Simulation summary

Within GGA-PBE, hexagonal NdCrGe3 in P6_3/mmc, no. 194 (remark: 4f moments left out) is found to have a largest local moment of 1.54 μ_B, a magnetization of 0.17 T, an absolute spin polarisation at the Fermi level of 46 % and a magnetic energy difference ΔE = E_other − EFM (lowest-energy other order) of 14 meV per magnetic atom.
Within r²SCAN+U+rVV10, trigonal Fe3Cl8 in P3_121, no. 152 is found to have a largest local moment of 4.03 μ_B, a magnetization of 0.00 T and a magnetic energy difference ΔE = E_other − EFM (lowest-energy other order) of -8 meV per magnetic atom.